First-principles data

r2SCAN gives ordered LaSn0.25Si0.75 (Cm) an elastic stiffness constant C46 of -2.2 GPa.
r2SCAN predicts that La3SbO3 (C2/m) has an elastic stiffness constant C11 of 124 GPa, an elastic stiffness constant C12 of 67.6 GPa, an elastic stiffness constant C13 of 56.1 GPa, an elastic stiffness constant C22 of 162 GPa, an elastic stiffness constant C23 of 67.7 GPa and an elastic stiffness constant C33 of 119 GPa.